Formula	Symmetry	System	Theory	Ru Mössbauer isomer shift with respect to ruthenium metal [mm/s]	Ru quadrupole coupling constant [mm/s]	Ruthenium electric field gradient (Vzz) [×10²¹ V/m²]	EFG asymmetry parameter η at the Ru site
RuNa2TeO6	R3	99Ru Mössbauer spectrum	DFT (r2SCAN)	-0.25	-1.41	-18.2	0.00
ScRuRhIn	Pmmm	99Ru Mössbauer spectrum	DFT (r2SCAN)	-0.52	0.29	3.69	0.49